Formula & Symmetry & Method & Formation energy [eV per atom] \\
\hline
MgCuZn2Se4 & I-42m & PET-OMat-S (machine-learned potential) & -0.64 \\
Re$_4$Fe$_2$PtNi$_3$ & P4mm & r2SCAN meta-GGA & 0.13 \\
SrLa2ZrO6 & R-3 & r2SCAN meta-GGA & -3.61 \\
Hf$_6$ZnBi$_2$ & P$\bar{6}$2m & r2SCAN+SOC & -0.22 \\